| crystal | system | functional | remark | result |
|---|---|---|---|---|
| pristine m-HfO2(001) | ordered monolayer of the thiol C12H10S (R-SH → RS* + H*, R = biphenyl-4-yl, H* on a surface anion), molecules packed at 3.79 per nm², 2 to a cell | optB88-vdW on rev-vdW-DF2 geometries | not checked against measurements | energy of reaction per attached molecule starting from the unfunctionalised substrate and the gas (negative if downhill) -2.32 eV |
| adsorbate-free Ru(0001) surface | ordered monolayer of the carboxylic acid C9H18O2 (R-COOH → RCOO* + ½ H2, R = octyl), molecules packed at 5.29 per nm², 1 to a cell | optB88-vdW on rev-vdW-DF2 geometries | not checked against measurements | energy of reaction per attached molecule starting from the unfunctionalised substrate and the gas (negative if downhill) -2.23 eV |
| pristine TiN(100) | ordered monolayer of the phosphonic acid C18H39O3P (R-PO(OH)2 → RPO3* + H2, R = octadecyl), molecules packed at 4.48 per nm², 2 to a cell | r2SCAN+rVV10 on rev-vdW-DF2 geometries | not checked against measurements; includes a rearrangement of the surface | energy of reaction per attached molecule starting from the unfunctionalised substrate and the gas (negative if downhill) -4.39 eV |
| adsorbate-free Ag(111) surface | ordered monolayer of the thiol C10H5F17S (R-SH → RS* + ½ H2, R = 1H,1H,2H,2H-perfluorodecyl), molecules packed at 2.32 per nm², 1 to a cell | BEEF-vdW on rev-vdW-DF2 geometries | not checked against measurements; without the metal adatoms that real thiolates bind | energy of reaction per attached molecule starting from the unfunctionalised substrate and the gas (negative if downhill) -1.18 eV |
| H-terminated Si(100)-(2×1) (one H per dimer atom) | ordered monolayer of the alkyne C10H18 (Si-H* + R-C≡CH → Si-CH=CHR*, R = octyl), molecules packed at 3.38 per nm², 2 to a cell | r2SCAN+rVV10 on rev-vdW-DF2 geometries | not checked against measurements | energy of reaction per attached molecule starting from the unfunctionalised substrate and the gas (negative if downhill) -2.70 eV |
| pristine AlN(10-10) | ordered monolayer of the thiol C18H38S (R-SH → RS* + H*, R = octadecyl, H* on a surface anion), molecules packed at 4.32 per nm², 2 to a cell | optB88-vdW on rev-vdW-DF2 geometries | not checked against measurements | energy of reaction per attached molecule starting from the unfunctionalised substrate and the gas (negative if downhill) -5.07 eV |
| adsorbate-free Cu(100) surface | ordered monolayer of the carboxylic acid C19H38O2 (R-COOH → RCOO* + ½ H2, R = octadecyl), molecules packed at 5.26 per nm², 2 to a cell | BEEF-vdW on rev-vdW-DF2 geometries | not checked against measurements | energy of reaction per attached molecule starting from the unfunctionalised substrate and the gas (negative if downhill) -1.66 eV; work function Φ of the uncoated substrate 4.74 eV |
| bare Co(0001) | ordered monolayer of the carboxylic acid C9H18O2 (R-COOH → RCOO* + ½ H2, R = octyl), 4.76 molecules per nm², 1 per cell | rev-vdW-DF2 | not checked against measurements | energy of reaction per attached molecule starting from the unfunctionalised substrate and the gas (negative if downhill) -1.64 eV; monolayer formation energy per unit area from the uncoated surface and the gas (negative if favourable) -7.8 eV/nm²; work function Φ of the uncoated substrate 5.23 eV |
| bare Pt(111) | ordered monolayer of the thiol C4H10S (R-SH → RS* + ½ H2, R = butyl), 5 molecules per nm², 1 per cell | rev-vdW-DF2 | not checked against measurements | energy of reaction per attached molecule starting from the unfunctionalised substrate and the gas (negative if downhill) -1.73 eV; monolayer formation energy per unit area from the uncoated surface and the gas (negative if favourable) -8.7 eV/nm²; work function Φ of the uncoated substrate 5.99 eV |
| pristine m-ZrO2(-111) | ordered monolayer of the alcohol C18H38O (R-OH → RO* + H*, R = octadecyl, H* on a surface anion), molecules packed at 2.25 per nm², 1 to a cell | r2SCAN+rVV10 on rev-vdW-DF2 geometries | not checked against measurements | energy of reaction per attached molecule starting from the unfunctionalised substrate and the gas (negative if downhill) -2.98 eV |
| pristine Cu2O(111) | ordered monolayer of the phosphonic acid C6H2F5O3P (R-PO(OH)2 → RPO3H* + H*, R = pentafluorophenyl, H* on a surface anion), molecules packed at 2.15 per nm², 2 to a cell | BEEF-vdW on rev-vdW-DF2 geometries | not checked against measurements; a non-stoichiometric surface may be more stable; a proton has passed between the heads, so the equation gives their average form; includes a rearrangement of the surface | energy of reaction per attached molecule starting from the unfunctionalised substrate and the gas (negative if downhill) -2.20 eV |
| adsorbate-free Ni(111) surface | ordered monolayer of the thiol C2H6S (R-SH → RS* + ½ H2, R = ethyl), molecules packed at 4.81 per nm², 1 to a cell | BEEF-vdW on rev-vdW-DF2 geometries | not checked against measurements | energy of reaction per attached molecule starting from the unfunctionalised substrate and the gas (negative if downhill) -1.21 eV; work function Φ of the uncoated substrate 5.28 eV |
| clean TiO2 anatase (101) | ordered monolayer of the thiol C11H22S (R-SH → RS* + H*, R = undec-10-enyl, H* on a surface anion), molecules packed at 5.17 per nm², 2 to a cell | r2SCAN+rVV10 on rev-vdW-DF2 geometries | not checked against measurements; protons moved, so the layer isn't quite the equation's product | energy of reaction per attached molecule starting from the unfunctionalised substrate and the gas (negative if downhill) -1.65 eV |
| adsorbate-free W(110) surface | ordered monolayer of the carboxylic acid C3H6O2 (R-COOH → RCOO* + ½ H2, R = ethyl), molecules packed at 3.54 per nm², 1 to a cell | rev-vdW-DF2 | not checked against measurements; a carboxylate has bent over, and binds through its carbon too | energy of reaction per attached molecule starting from the unfunctionalised substrate and the gas (negative if downhill) -2.22 eV; monolayer formation energy per unit area from the uncoated surface and the gas (negative if favourable) -7.8 eV/nm² |
| adsorbate-free Mo(110) surface | ordered monolayer of the sulfonic acid C12H26O3S (R-SO3H → RSO3* + ½ H2, R = dodecyl), molecules packed at 4.09 per nm², 2 to a cell | BEEF-vdW on rev-vdW-DF2 geometries | not checked against measurements | energy of reaction per attached molecule starting from the unfunctionalised substrate and the gas (negative if downhill) -2.93 eV; work function Φ of the uncoated substrate 4.80 eV |
| Al2O3(0001) (α phase, clean surface) | ordered monolayer of the sulfonic acid C12H26O3S (R-SO3H → RSO3* + H*, R = dodecyl, H* on a surface anion), molecules packed at 2.56 per nm², 1 to a cell | BEEF-vdW on rev-vdW-DF2 geometries | not checked against measurements | energy of reaction per attached molecule starting from the unfunctionalised substrate and the gas (negative if downhill) -3.47 eV |
| adsorbate-free Au(111) surface | ordered monolayer of the phosphonic acid C12H27O3P (R-PO(OH)2 → RPO3H* + ½ H2, R = dodecyl), molecules packed at 3.43 per nm², 1 to a cell | BEEF-vdW on rev-vdW-DF2 geometries | not checked against measurements; without the herringbone reconstruction | energy of reaction per attached molecule starting from the unfunctionalised substrate and the gas (negative if downhill) -0.79 eV; work function Φ of the uncoated substrate 5.35 eV |
| pristine m-WO3(001) | ordered monolayer of the thiol C4H10S (R-SH → RS* + H*, R = butyl, H* on a surface anion), molecules packed at 3.69 per nm², 2 to a cell | r2SCAN+rVV10 on rev-vdW-DF2 geometries | not checked against measurements; protons moved, so the layer isn't quite the equation's product | energy of reaction per attached molecule starting from the unfunctionalised substrate and the gas (negative if downhill) -1.24 eV |
| low-cristobalite SiO2(101) with single (non-geminal) silanols at an areal density of 4.9 nm⁻² | ordered monolayer of the silanetriol C2H8O3Si (O-H* + R-Si(OH)3 → O-Si(OH)2R* + H2O, R = ethyl), molecules packed at 4.9 per nm², 2 to a cell | r2SCAN+rVV10 on rev-vdW-DF2 geometries | not checked against measurements; the silanes aren't cross-linked | energy of reaction per attached molecule starting from the unfunctionalised substrate and the gas (negative if downhill) -0.85 eV |
| bare Ta(110) | ordered monolayer of the phosphonic acid C6H7O3P (R-PO(OH)2 → RPO3H* + ½ H2, R = phenyl), 4.35 molecules per nm², 2 per cell | r2SCAN+rVV10 on rev-vdW-DF2 geometries | not checked against measurements | energy of reaction per attached molecule starting from the unfunctionalised substrate and the gas (negative if downhill) -3.55 eV; work function Φ of the uncoated substrate 5.00 eV |